Simulation summary

We ran DFT (PBE) on InGa2N3 (P63mc, hexagonal) and found that its calculated minimum direct energy gap is 0.453 eV.

We ran r2SCAN meta-GGA on Ga5AlAs6 (Cm) (-1% biaxial strain in the (001) plane) and found that its calculated minimum direct energy gap is 1.096 eV.

We ran HSE06@PBE on Al4N3F3 (C2, monoclinic) (-1% biaxial strain in the (001) plane) and found that its calculated minimum direct energy gap is 4.567 eV.

We ran HSE03 on YAlP2 (P3m1) (on the lattice of InAlP2) and found that its calculated minimum direct energy gap is 2.109 eV.

We ran HSE06 hybrid DFT on Zn2PCl (P3m1, trigonal) and found that its calculated minimum direct energy gap is 0.428 eV.

When InGaAl2O6 (R3, rhombohedral) is calculated with DFT (PBEsol), the calculated minimum direct energy gap is 3.372 eV.

We ran HSE06@PBE on GaAl2P3 (Cc) and found that its calculated minimum direct energy gap is 2.693 eV.

When CaSrSn2O6 (P4/mmm, tetragonal) is calculated with HSE06@PBE, the calculated minimum direct energy gap is 4.289 eV.